Calculated properties

Q: What does PBE give for Ni2PAsS2 (P2_1, #4)?
A: The mean atomic volume is 15 A^3/atom.